Simulation summary

According to PBEsol, La2FeAlO6 in #123 has a mean density of states in a window of roughly ±0.2 eV centred on E_F of 0.272 states/eV per atom, an electron spin polarization in an energy window around E_F of -56.33 % and a largest single-site spin moment (m_max) of 2.101 μB.